When gaseous Ru(allyl)Br(CO) (name: (allyl)bromo(carbonyl)ruthenium) is calculated with binary-encounter-Bethe (BEB) theory on G0W0 levels//ωB97X-D3(BJ) (remark: not checked against measurements), the electron-impact ionization rate coefficient (Maxwellian electrons, kT = 2 eV) is 8.9e-16 m³/s, the electron-impact ionization rate coefficient (Maxwellian electrons, kT = 3 eV) is 6.1e-15 m³/s, the electron-impact ionization rate coefficient (Maxwellian electrons, kT = 5 eV) is 3.4e-14 m³/s and the electron-impact ionization rate coefficient (Maxwellian electrons, kT = 10 eV) is 1.6e-13 m³/s. When gaseous TiH2F2 (name: difluorodihydridotitanium) is calculated with binary-encounter-Bethe (BEB) theory on G0W0 levels//ωB97X-D3(BJ) (remark: not checked against measurements), the total electron-impact ionization cross section at 12 eV is 0.000207 Å², the total electron-impact ionization cross section at 15 eV is 0.466 Å², the total electron-impact ionization cross section at 20 eV is 1.76 Å², the total electron-impact ionization cross section at 30 eV is 3.80 Å², the total electron-impact ionization cross section at 50 eV is 5.64 Å² and the total electron-impact ionization cross section at 70 eV is 6.34 Å². When an interstitial hydrogen atom paired with an interstitial hydrogen atom in theta-alumina (charge +1, spin 1/2, about C1 symmetry, nucleus: O with 3 Al at 1.74 to 1.83 Å, 2.46 Å from the atom with the most spin) is calculated with hybrid DFT (HSE06) (remark: this charge is never the stable one), the isotropic ¹⁷O hyperfine coupling a is -31.2 MHz, the axial ¹⁷O hyperfine coupling b (A∥ = a + 2b) is -7.07 MHz, the quadrupole coupling eQVzz/h of ¹⁷O is 3.55 MHz, the field-gradient asymmetry η is 0.28, the net spin on the atom (in its Voronoi cell) is 0.041 electrons and the net s spin on the atom (in its PAW sphere) is 0.004 electrons. When a single Pb adatom on the Fe(100) surface is calculated with RPBE (remark: the same calculation in r2SCAN+rVV10 missed its lab check on barriers), the hopping diffusion barrier in the easiest direction is 0.381 eV and the barrier for exchange with a surface atom is 0.793 eV. When Pbcn-phase HfO2 with Y and W substituting 6.25% and 3.12% of the cations, respectively (stress-free, Hf29Y2WO64 SQS supercell, one configuration) is calculated with r2SCAN+rVV10, the mean Bader charge of Y is 2.26 e, the mean Bader charge of Hf is 2.74 e, the mean Bader charge of W is 3.17 e and the mean Bader charge of O is -1.36 e. We ran DFT (r2SCAN) on an O atom (bonded to 2 In and 2 Zn; 3.37 Å from the defect) at interstitial H (charge -1; as a hydroxyl; nearest metals Zn at 2.4 Å, Zn at 2.5 Å, Zn at 2.6 Å, Zn at 2.8 Å and In at 3.3 Å) in amorphous In-Zn oxide (In:Zn = 1:1) (remark: such values missed their lab check; a learned potential made the glass; it may ionize in a larger cell; metals trap two of the electrons, and in HSE06 such forms are almost never as stable as charge +1) and found that its quadrupole coupling C_Q of ¹⁷O is -1.00 MHz and its field-gradient asymmetry η is 0.39. When the gas-phase dissociative electron attachment e⁻ + Pd(NH2)(hfac) → Pd(hfac)⁻ + NH2 (hfac: hexafluoroacetylacetonato) is calculated with r2SCAN-D4//ωB97X-D3(BJ) (remark: not checked against measurements), the thermochemical threshold energy at 0 K is 0.54 eV. When an interstitial hydrogen atom paired with tellurium-site phosphorus in sphalerite-type cadmium telluride (most stable geometry for each charge state) is calculated with DD-r2SCAN (remark: not checked against measurements), the lowest principal value of the elastic dipole (positive if it expands the crystal) (charge 0) is -1.5 eV, the middle principal value of the elastic dipole (positive if it expands the crystal) (charge 0) is -1.5 eV and the highest principal value of the elastic dipole (positive if it expands the crystal) (charge 0) is -0.3 eV. When Mg on B's site next to interstitial H in h-BN (P63/mmc) (at the measured lattice, charge -1, spin 1/2, about Cs symmetry, nucleus: N with 1 H at 1.02 Å, 2 B at 1.44 Å and 1 Mg at 2.17 Å, 3.69 Å from the atom with the most spin) is calculated with PBEsol on HSE06 geometries (remark: this charge is never the stable one), the isotropic ¹⁴N hyperfine coupling a is 8.32 MHz, the axial ¹⁴N hyperfine coupling b (A∥ = a + 2b) is 1.34 MHz, the quadrupole coupling eQVzz/h of ¹⁴N is -1.32 MHz and the net spin on the atom (in its Voronoi cell) is 0.026 electrons. We ran RPBE on r2SCAN geometries on solute K atoms in titanium carbide (Fm-3m, No. 225) (chemical potentials bounded by the elemental phases or spontaneous vacancy formation, competing compounds not considered) (remark: the same calculation in r2SCAN missed its lab check; this route is in doubt) and found that its equilibrium activation energy of diffusion by Ti vacancies, from its most stable site (Ti-rich) is 4.64 eV and its equilibrium activation energy of diffusion by Ti vacancies, from its most stable site (C-rich) is 4.14 eV. When the pure Cu (fcc) Σ9 (114)[1-10] symmetric tilt boundary (loaded normal to the GB at 0 K, lateral dimensions fixed, 54-site bicrystal, minimum width 2.5 Å, GB spacing 12 Å, 450 eV cutoff, strain relative to the clean bicrystal length, tension positive) is calculated with DFT (PBEsol) (remark: a lower structure of the boundary may exist; the cell's two boundaries interact; a rearranged structure's, as it has already given way in part), the normal stress (at 9% strain) is 12.7 GPa, the normal stress (at 12% strain) is 15.8 GPa, the normal stress (at 15% strain) is 18.2 GPa, the normal stress (at 16.5% strain) is 19.1 GPa and the normal stress (at 17.25% strain) is 19.5 GPa. We ran PBEsol ΔSCF on HSE06 geometries on an O atom (bonded to 2 Si at 1.63 to 1.64 Å with an angle of 149°; 2.0 Å from the defect's centre; at the Si/SiO2 interface at the channel's upper face) at a Si dangling bond (backed by two Si and one O) with added F (charge 0; 0.1 Å into the amorphous SiO2 from the Si/SiO2 interface at the channel's upper face) in a stack of HfO2/SiO2 on Si(001) (model 2) (remark: atoms' shifts narrowly missed their lab check; one small model of the interface) and found that its core-level O 1s binding-energy shift (relative to the mean line inside the amorphous SiO2 on the channel's upper face without the defect) is -0.99 eV, its initial-state part of the O 1s shift (relative to the mean line inside the amorphous SiO2 on the channel's upper face without the defect) is -0.01 eV and its final-state (screening) part of the O 1s shift (relative to the mean line inside the amorphous SiO2 on the channel's upper face without the defect) is -0.98 eV. When a freestanding nanowire (growth direction [100], diameter 0.56 nm) of titanium aluminide (P4/mmm, No. 123) (4-atom-cell indexing, 6-atom axial period of stoichiometry Al3Ti3) is calculated with DFT (r2SCAN) (remark: magnetic here, unlike the bulk, perhaps spuriously; functionals differ widely on its moments; another spin state competes), the largest atomic magnetic moment is 1.24 μB, the lowest atomic magnetic moment (negative if opposed to the largest) is -0.09 μB and the net sum of the atomic magnetic moments (per 6-atom cell) is 2.51 μB. When Si(OH)F2–OSiH3 + H2O (aqueous Si–O cleavage, SiO2 cluster model) (4 additional explicit water molecules, pure water, associative mechanism) is calculated with PBE0-D3(BJ)/SMD//B3LYP-D4 (remark: this method missed its lab check), the Gibbs energy barrier at 25 °C (largest rise from the reactants or any minimum reached first) is 42.7 kJ/mol and the log10 of the Eyring rate per bond in s⁻¹ (25 °C, in pure water) is 5.3. We ran DFT (r2SCAN) on a Zn atom (neighbours O at 1.83, 1.95 and 1.95 Å; nearest metal Zn at 2.76 Å; 3.89 Å from the defect) at an O vacancy (charge +2; the missing O was bonded to 2 Ga and 1 Zn; nearest metals Zn at 2.3 Å, Ga at 2.9 Å, Ga at 2.9 Å, Zn at 3.0 Å and Zn at 3.2 Å) in amorphous Ga-Zn oxide (Ga:Zn = 1:5) (remark: such values missed their lab check; a learned potential made the glass; includes a lasting rearrangement of the glass) and found that its quadrupole coupling C_Q of ⁶⁷Zn is 52.3 MHz and its field-gradient asymmetry η is 0.55. We ran RPBE//r2SCAN+rVV10 on the etch step (*O)3Si(OH) + HF(g) + NH3(g) → (*O)2SiF(OH) + *OH + NH3(g) (HF breaking the Si-O back bond, with NH3 as the proton's relay) on OH-terminated α-cristobalite SiO2(101) (4.9 single silanols/nm²) (1.63 nm² surface cell) (remark: r2SCAN+rVV10 missed its lab check on barriers; a barrierless path may exist; a higher saddle may lie on the way; the saddle covers only a later part of the step) and found that its transition-state energy (relative to the separated reactants) is 0.40 eV. We ran B3LYP-D4/C-PCM on the intermediate in the aqueous cleavage of the Si-O bond of Si(OH)2-O in the ring Si(OH)2O(SiH2O)2 (a cluster model of strained SiO2) by H2PO4⁻ (3 further explicit waters, etchant at 1 mol/L, associative path; at this point: adduct) and found that its Si-O distance (bond to the leaving group) is 1.668 Å. When the reactant complex of the gas-phase abstraction MoO2(acac)2 + CH3 → MoO2(CH3C(O)CHC(CH2)O)(acac) + CH4 (doublet; acac: acetylacetonate) is calculated with r2SCAN-D4//ωB97X-D3(BJ) (remark: not checked against measurements), the enthalpy at 298 K relative to the separated reactants is -6.9 kJ/mol. We ran optB88-vdW on rev-vdW-DF2 geometries on an ordered monolayer of the thiol C10H5F17S (R-SH → RS* + H*, R = 1H,1H,2H,2H-perfluorodecyl, H* on a surface anion) on bare tetragonal SrTiO3(001), TiO2-ended (remark: this kind of calculation missed its lab check) and found that its packing density with the lowest energy per molecule (out of 1.65, 2.2 and 3.3) is 1.65 molecules/nm². We ran ωB97M-V//r2SCAN+rVV10 on the ligand transfer F* + SiCl2(CH3)2 → Cl* + SiFCl(CH3)2, which hands Cl to a top Hf atom (originally bonded to 6 F) on HfF4(-111) (1.78 nm² surface cell) (remark: not checked against measurements) and found that its adsorption energy before reaction (negative if bound) is -0.64 eV, its reaction energy (from the separated reactants to the separated products) is -0.26 eV, its reaction energy (from the separated reactants to the adsorbed products, before desorption) is -0.61 eV and its desorption energy of the gaseous product is 0.35 eV. When interstitial Pd in Ta5N6 (P63/mcm) is calculated with optB86b-vdW on r2SCAN geometries (remark: not checked against measurements), the solution energy (against bulk Pd) is 3.96 eV. When the reaction Ir(EtCp)(chd)* + O* → Ir(cyclo[CH2CHCHCHCHCH])(EtCp)* + OH* on Ir(111) precovered with 5.0 O per nm² (1.61 nm² cell, chd: 1,3-cyclohexadiene) is calculated with r2SCAN+rVV10//rev-vdW-DF2 (remark: the same calculation in rev-vdW-DF2 missed its lab check on clean surfaces' barriers; an adsorbed state may be short-lived), the activation barrier from the separately adsorbed reactants is 1.28 eV. When the gas-phase addition OsO4 + BCl3 → OsO3(BCl2O)Cl is calculated with CCSD(T)//ωB97X-D3(BJ) (remark: not checked against measurements; DFT didn't confirm the whole path; its basis overbinds saddles with such heavy atoms, so the barrier is probably too low), the transition-state enthalpy at 298 K (relative to the separated reactants, singlet path, step 1 of 2) is 23.8 kJ/mol. When the gas-phase dissociative electron attachment e⁻ + NiH(iPr-amd) → NiH + iPr-amd⁻ (iPr-amd: N,N'-diisopropylacetamidinato) is calculated with B2GP-PLYP-D3(BJ)//ωB97X-D3(BJ) (remark: not checked against measurements; spin-contaminated), the thermochemical threshold energy at 0 K is 1.57 eV. We ran HSE06 on r2SCAN geometries on an O atom (bonded to 1 In and 2 Ga; 2.83 Å from the defect) at an O vacancy (charge +2; the missing O was bonded to 3 Ga and 1 Zn; nearest metals Ga at 2.1 Å, Ga at 2.3 Å, Ga at 2.3 Å, Zn at 2.4 Å and Ga at 3.0 Å) in amorphous In-Ga-Zn-O (In:Ga:Zn = 1:3:2) (remark: such values missed their lab check; a learned potential made the glass) and found that its quadrupole coupling C_Q of ¹⁷O is 5.77 MHz. When gallium-site cerium in α-gallium oxide is calculated with r2SCAN with HSE06 band edges (remark: a further charge may be stable; not checked against measurements), the highest stable charge is 1 e and the lowest stable charge is 0.00 e. We ran hybrid DFT (HSE06) on antisite nitrogen on the oxygen sublattice paired with silicon-site boron in sinoite (disilicon dinitride oxide) (charge 0, spin 1, about C1 symmetry, nucleus: N with 3 Si at 1.71 to 1.73 Å, 2.79 Å from the atom with the most spin) and found that its isotropic ¹⁴N hyperfine coupling a is 2.65 MHz, its axial ¹⁴N hyperfine coupling b (A∥ = a + 2b) is 1.16 MHz, its quadrupole coupling eQVzz/h of ¹⁴N is -2.18 MHz, its field-gradient asymmetry η is 0.11, its net spin on the atom (in its Voronoi cell) is 0.038 electrons and its net s spin on the atom (in its PAW sphere) is 0.002 electrons. When a missing oxygen atom in zircon-type ZrSiO4 (total magnetization (μB): 0 for q = +2, 1 for q = +1) is calculated with HISS (remark: one charge is never the lowest (negative U); such values missed their lab check), the relaxation energy (charge +2, from the geometry of charge +1) is 2.87 eV and the relaxation energy (charge +1, from the geometry of charge +2) is 1.75 eV. When an O atom (bonded to 4 Zn; 1.59 Å from the defect) at interstitial H (charge -1; as a hydroxyl; nearest metals Zn at 2.2 Å, Zn at 2.4 Å, Zn at 2.5 Å, Zn at 2.5 Å and Zn at 2.6 Å) in amorphous oxide of In and Zn in the atomic ratio 1:3 is calculated with LAK on r2SCAN geometries (remark: such values missed their lab check; a learned potential made the glass; it may ionize in a larger cell; metals trap two of the electrons, and in HSE06 such forms are almost never as stable as charge +1), the quadrupole coupling C_Q of ¹⁷O is -1.18 MHz. When solute Ca atoms in zirconium nitride (Fm-3m, No. 225) (chemical potentials bounded by the elemental phases or spontaneous vacancy formation, competing compounds not considered) is calculated with RPBE on r2SCAN geometries (remark: the same calculation in r2SCAN missed its lab check), the equilibrium activation energy of diffusion by Zr vacancies, from its most stable site (Zr-rich) is 6.09 eV and the equilibrium activation energy of diffusion by Zr vacancies, from its most stable site (N-rich) is 4.12 eV. We ran rev-vdW-DF2 on the band of the symmetric Co-O stretch of O bonded to three Co (one mode per cell) at the reacting site after the step MoO2Cl2 → MoOCl2* + O* on bare cobalt (0001) substrate (cell area 0.8 nm²) (remark: the product may have lower forms) and found that its mean length of the stretching bonds is 1.851 Å. We ran transition-state theory on RPBE with PBEsol's prefactor on a single Ru adatom at a densely packed step edge of Pd(100) (remark: the same calculation in r2SCAN+rVV10 missed its lab check on barriers; the adatom is metastable, as it's lower once it enters or rearranges the surface; the slab's magnetism may be an artefact) and found that its rate per path of hopping on the terrace (25 °C) is 1.6e-05 s⁻¹, its rate per path of hopping on the terrace (100 °C) is 0.047 s⁻¹, its rate per path of hopping on the terrace (250 °C) is 440 s⁻¹ and its rate per path of hopping on the terrace (400 °C) is 69000 s⁻¹.